| Compound | Symmetry | Functional | Result |
|---|---|---|---|
| Co2Ni6Cu2H5 | R-3m | r²SCAN | formation enthalpy 0.03 eV/atom |
| SnNbF6 | Cmce | HSE06+D3 | total magnetic moment per atom 0.00 μ_B/atom |
| FePd2 | I4/mmm, #139 | r²SCAN | largest site-resolved magnetic moment 3.45 μ_B; saturation magnetization 1.09 T; magnitude of the spin polarisation P at the Fermi energy 53 %; ferromagnetic stabilization energy relative to the lowest competing magnetic order 31 meV per magnetic atom |
| Al3AuSm | I4mm, #107 | r²SCAN | density ρ 7.17 g cm⁻³; signed distance to the hull of all other phases (positive above) -43 meV/atom; density of states at the Fermi level 0.22 per eV per atom |